Simulation summary

compound & symmetry & functional & bulk modulus B [GPa] \\
\hline
Fe8V7O24 & P1 & r2SCAN+U & 190 \\
Hf3ReOs3Ir9 & Fm-3m & r2SCAN meta-GGA & 316 \\